First-principles data

compound  space group  case  theory  remark  result  expt.
InGaNSb  R3m  -  PBE+D3(BJ)  doubtful  mean Fermi speed 4.519 10⁵ m/s  -
α-zirconium  -  -  DFT-PBE  doubtful  mean Fermi speed 3.035 10⁵ m/s  -
rock salt zinc(II) sulfide  -  -  DFT (LDA)  -  mean Fermi speed 4.247 10⁵ m/s; relative energy vs. the sphalerite-type polymorph 272.3 meV atom⁻¹  -
Al3Ag  #123  -  DFT (LDA)  doubtful  mean Fermi speed 9.565 10⁵ m/s  -
L12 Ni3Ge  -  at 4 GPa  DFT-r2SCAN  -  mean Fermi speed 1.717 10⁵ m/s; directionally averaged bare plasma frequency 1.937 eV; ρ × λ (directional average) 23.45 10⁻¹⁶ Ω m²  -
alpha-hafnium metal  -  -  DFT-PBE  doubtful  mean Fermi speed 3.776 10⁵ m/s  -
CsCl-type RuZr  -  -1.5% biaxial strain in the (001) plane  DFT-PBEsol  doubtful  mean Fermi speed 6.372 10⁵ m/s  -
hexagonal palladium monotelluride  -  -  DFT-r2SCAN  doubtful  mean Fermi speed 5.073 10⁵ m/s  -
SnCa  #63  -  TPSS  doubtful  mean Fermi speed 3.880 10⁵ m/s  -
hcp elemental silver  -  started as hcp  DFT-r2SCAN  doubtful  mean Fermi speed 13.32 10⁵ m/s; energy relative to fcc -1.15 meV atom⁻¹  -
CsCl-type PdMg  #221  -  DFT-PBE  doubtful  mean Fermi speed 6.241 10⁵ m/s  -
L12 Cu3Pd  -  -  PBE+SOC  doubtful  mean Fermi speed 6.282 10⁵ m/s  -
α′-Ag3In  Pm-3m  at 2.5 GPa  rev-vdW-DF2  -  mean Fermi speed 12.53 10⁵ m/s  -
Al3Rh  #221  -  revPBE  doubtful  mean Fermi speed 5.843 10⁵ m/s  -
Ti2NiRh  #123  on the lattice of RhNiAl2  DFT-PBEsol  doubtful  mean Fermi speed 3.022 10⁵ m/s  -
L12 YPt3  Pm-3m  -  DFT-r2SCAN  -  mean Fermi speed 4.285 10⁵ m/s; G_VRH 78.24 GPa; isotropic Young's modulus in the Voigt–Reuss–Hill (VRH) scheme 205.8 GPa; c11 264.0 GPa; c12 146.3 GPa; c44 94.71 GPa  -
platinum monobismuthide  #194  on the lattice of PtSn  DFT-PBE  doubtful  mean Fermi speed 8.722 10⁵ m/s  -
SnAg3  #221  -  RPBE  -  mean Fermi speed 11.38 10⁵ m/s  -
AlInNSb  #160  -  r2SCAN+SOC  doubtful  mean Fermi speed 5.044 10⁵ m/s  -
copper dialuminide  #164  -  DFT-PBE  doubtful  mean Fermi speed 9.413 10⁵ m/s  -
B2 PdCu  Pm-3m  +3% biaxial strain in the (110) plane  DFT-r2SCAN  -  mean Fermi speed 4.438 10⁵ m/s; directionally averaged bare plasma frequency 5.878 eV; ρ × λ (directional average) 10.37 10⁻¹⁶ Ω m²; energy relative to the unstrained structure 18.56 meV atom⁻¹; ⟨σ∥⟩ (tension positive) 6.952 GPa  -
hcp Zn  P63/mmc  +1.2% biaxial strain in the (0001) plane  DFT-PBE  -  mean Fermi speed 13.95 10⁵ m/s; directionally averaged bare plasma frequency 8.941 eV; Drude ħω_p (ab-plane component) 7.622 eV; free-carrier plasma energy in the c direction 11.12 eV; ρ × λ (directional average) 9.916 10⁻¹⁶ Ω m²; in-plane ρ0 × λ (⊥ c) 12.75 10⁻¹⁶ Ω m²  unstrained Zn (P63/mmc): plasma energy 10.01 eV, plasma energy 10 eV
Mo2TaNb  #65  -  DFT-PBEsol  doubtful  mean Fermi speed 6.170 10⁵ m/s  -
D022 vanadium trialuminide  -  at 3 GPa  DFT-PBEsol  -  mean Fermi speed 2.177 10⁵ m/s  -